First-principles data

According to r2SCAN+rVV10, N-covered Cu(110) at a coverage of 11.2 N atoms/nm², starting from the clean surface (A = 0.72 nm² per surface cell) (remark: a rebuilt layer, which a real surface needn't reach; from a provisional projection) has an avg. ICOHP (Cu–Cu back bonds, intact), before modification, surface Cu binding 2 added N of -0.86 eV and a post-modification mean ICOHP of surviving Cu-Cu back bonds at surface Cu bonded to 2 added N of -0.49 eV.